Cl at the Σ3 (112)[1-10] symmetric tilt grain boundary (coherent twin) in bcc W, substituting for W, 1.36 solute atoms per nm² | r2SCAN | shortest chlorine-tungsten distance 2.38 angstrom | net Bader charge of the Cl solute atom -0.79 e | extra boundary-normal displacement of the grains compared with the clean boundary (positive = expansion) 0.01 angstrom
Ag(111) surface carrying 4.6 adsorbed sulfur atoms per nm², with no termination before adsorption, 0.86 nm² cell | r²SCAN+rVV10 (remark: a rebuilt layer, which a real surface needn't reach) | mean q_Bader(Ag) before modification, lifted surface Ag bonded to 2 added S atoms -0.02 e | mean q_Bader(Ag) after modification, lifted surface Ag bonded to 2 added S atoms 0.38 e | average length of the intact Ag–Ag back bonds before surface modification, for a lifted surface Ag that binds 2 added S 2.882 angstrom | Ag–Ag distance following modification, averaged over the intact back bonds of a lifted surface Ag carrying 2 added S 2.759 angstrom
clean ZrN(100), ordered monolayer of the carboxylic acid C11H5F17O2 (R-COOH → RCOO* + ½ H2, R = 1H,1H,2H,2H-perfluorodecyl), 3.18 molecules per nm², 2 per cell | r²SCAN+rVV10 on rev-vdW-DF2 geometries (remark: not checked against measurements) | ΔE_rxn per molecule (vs uncoated surface + gas, negative if favourable) -3.92 eV | Φ_bare 2.28 eV
β-gallium(III) oxide, Cd on the Ga site (Cd_Ga), charge +1, spin 1, on the Ga site with 6 O at a mean 2.00 Å, about Cs symmetry, nucleus: O with 3 Ga at 1.89 to 2.13 Å and 1 Cd at 2.13 Å, 2.99 Å from the atom with the most spin | DD-PBE0 on HSE06 geometries (remark: the sign means little, as η is near 1) | ¹⁷O NQCC 3.50 MHz